## Sc6C (P-31m)
GGA-PBEsol results
bulk modulus K: 60 GPa

## Pt4Cu2Se3S3 (P3m1)
MACE-MPA-0 (machine-learned potential) results
E_form: -0.24 eV atom⁻¹